Formula & Symmetry & Theory & Result \\
\hline
ZrCoZnAl & F$\bar{4}$3m, #216 & DFT (r2SCAN) & V/N 15.0 A^3/atom \\
Ba2RhTeO6 & R-3m & r²SCAN shifted to the HSE06 gap & real part of the refractive index at 589 nm with the electric field perpendicular to c 3.19; refractive index n$_{c}$ at 589 nm 3.60 \\
Mg$_{2}$FeSbO$_{6}$ & P2$_{1}$/m, #11 & r²SCAN+U shifted to the HSE06 gap & refractive index n at 25° from [100] (λ = 589 nm) 2.00; refractive index at 589 nm at 26° to the c axis 2.03; refractive index along the b axis at 589 nm 2.08 \\
K$_{3}$Tm$_{2}$BiSe$_{6}$ & C2/m, #12 & r²SCAN+rVV10 shifted to the HSE06 gap & long-wavelength limit of the optical refractive index n$_{∞}$ 2.47; ε$_{inf}$ 6.09; RI at 589 nm 2.66; long-wavelength birefringence 0.175; birefringence at 589 nm 0.238; Abbe number 9.9 \\
GdZrAu2Ga2 & P-6m2 & DFT (r2SCAN) & reflectivity at 450 nm 49 %; reflectivity at 550 nm 50 %; reflectivity at 633 nm 52 %; reflectivity at 650 nm 52 % \\
KYMnS$_{3}$ & Cmcm, #63 & r²SCAN+rVV10 & average atomic basin volume of potassium from Bader analysis 21.4 Å^3; average atomic basin volume of yttrium from Bader analysis 14.3 Å^3; average atomic basin volume of manganese from Bader analysis 12.9 Å^3; average atomic basin volume of sulfur from Bader analysis 32.8 Å^3 \\
TaRhGe & F-43m & DFT (r2SCAN) & modulus of rigidity 78.9 GPa; E-modulus 209 GPa; Poisson's ratio 0.33; density ρ 11.3 g/cm^3; bulk modulus (K) 200 GPa; universal elastic anisotropy (A$_{U}$) 0.45 \\
Sc$_{5}$NiAu$_{4}$ & P4/mmm, #123 & DFT (r2SCAN) & density of states at the Fermi level 0.60 per eV per atom \\